First-principles data

## F⁻-assisted hydrolysis of the Si–N bond in the silicon nitride cluster model Si(NHSiH3)2(OH)-NHSiH3 in aqueous solution, 3 further explicit waters, etchant at 1 mol/L, associative path
ωB97M-V/SMD//B3LYP-D4 results
remark: this method missed its lab check
ΔE_elec of the product complex vs. separated reactants: -77.9 kJ mol⁻¹

## aqueous Si-H bond oxidation with AcOOH as the oxidant in the Si(GeH3)2(OH)-H cluster used to model SiGe, 3 further explicit waters, etchant at 1 mol/L, multistep oxidation
ωB97M-V/SMD//B3LYP-D4 results
remark: this method missed its lab check
ΔE_elec of the product complex vs. separated reactants: -486.6 kJ mol⁻¹

## the aqueous cleavage of the Si-N bond of Si(OH)3-NH2 (a cluster model of silicon nitride) by water (helped by NH4⁺), 3 further explicit waters, etchant at 1 mol/L, associative path
ωB97M-V/SMD//B3LYP-D4 results
remark: this method missed its lab check
ΔE_elec of the product complex vs. separated reactants: -97.9 kJ mol⁻¹

## the aqueous cleavage of the In-O bond of In(OH)2(H2O)-OSi(OH)3 (a cluster model of a silicate of In) by F⁻, 3 further explicit waters, etchant at 1 mol/L, a path on which the metal first binds the new group
ωB97M-V/SMD//B3LYP-D4 results
remark: this method missed its lab check; includes the metal's uptake of water; the metal may hold too few waters; forms with a further bridge, which can be much lower, were left out
ΔE_elec of the product complex vs. separated reactants: -92.6 kJ mol⁻¹

## aqueous cleavage of the Si-As bond of Si(OH)3-AsH2 (a cluster model of arsenic-doped silicon) by HF, 3 further explicit waters, etchant at 1 mol/L, associative path
ωB97M-V/SMD//B3LYP-D4 results
remark: this method missed its lab check
ΔE_elec of the product complex vs. separated reactants: -132.5 kJ mol⁻¹

## reaction in water in which HF, acting with HCl, cleaves the Si–O bond of a Si(OSiH3)F2-OSiH3 cluster used to model SiO2, 3 further explicit waters, etchant at 1 mol/L, its parts already together, associative path
ωB97M-V/SMD//B3LYP-D4 results
remark: this method missed its lab check
ΔE_elec of the product complex vs. separated reactants: -36.7 kJ mol⁻¹

## aqueous cleavage of the Si-Si bond of SiH(OH)-SiH2 in the ring SiH(OH)(SiH2)3 (a cluster model of amorphous silicon) by F⁻, 3 further explicit waters, etchant at 1 mol/L, associative path
ωB97M-V/SMD//B3LYP-D4 results
remark: this method missed its lab check
ΔE_elec of the product complex vs. separated reactants: -168.5 kJ mol⁻¹

## reaction SiH(SiH3)(OH)-SiH3 + OH⁻ (Si-Si cleavage, aqueous, Si cluster model), 3 further explicit waters, etchant at 1 mol/L, associative path
ωB97M-V/SMD//B3LYP-D4 results
remark: this method missed its lab check
ΔE_elec of the product complex vs. separated reactants: -164.3 kJ mol⁻¹